Computed values

When C16H11IO (P1) is calculated with LDA, the computed smallest direct gap is 1.978 eV. When ZrMoCN (R3m) is calculated with PET-MAD-S 1.6 (machine-learned potential) (remark: without LO-TO splitting), the highest zone-center phonon frequency is 621 cm⁻¹.